GGA-PBEsol run on CsLiH2O2 (space group Pm) finished: mean distance from the Cs site to its 14 nearest neighbours = 3.187 Å
GW (G₀W₀@PBEsol) run on monoclinic GaAlB₂N₄ (space group Cm) finished: calculated smallest direct gap = 5.479 eV